Sn on Zn's site near the interface of amorphous Al2O3 on ZnO(11-20) (2.3 Å into the ZnO from interface 1) was studied in TASK (remark: one site in one model; a metastable level in HSE06; the same calculation in HSE06 missed its lab check), where its thermodynamic charge transition level ε(+2/+1) referenced to the ZnO valence band maximum equals 2.05 eV and its thermodynamic charge transition level ε(+1/0) referenced to the ZnO valence band maximum equals 1.59 eV.